Q: What does r²SCAN+rVV10 give for Na3Tl3GeI8 [R-3m]?
A: The average Bader charge of Na is 0.86 e, the average Bader charge of Tl is 0.60 e, the average Bader charge of Ge is 0.79 e and the average Bader charge of I is -0.65 e.